Task: estimate the r2SCAN ΔSCF on r2SCAN+rVV10 geometries result for a surface Cu atom (bonded to O, and to C of the adsorbate; 0.5 Å below the adsorbate-free surface's top heavy atom) beside intact adsorbed Mo(CO)6 on bare Cu2O (111) substrate (coverage 0.81 per nm²) (remark: its lab check passed, but had no case like this; another termination may be more stable; the surface is metastable, as it has a lower form; partly dissociated, with a bond stretched by over 18%; includes a rearrangement of the slab; a bond of the surface opens; less sure, as electrons probably drifted into a level that the hole pulls down; less sure for a transition metal in a compound).
Answer: core-level Cu 2p3/2 binding-energy shift (relative to the substrate's own line) 0.93 eV and final-state (screening) part of the Cu 2p3/2 shift (relative to the substrate's own line) 0.10 eV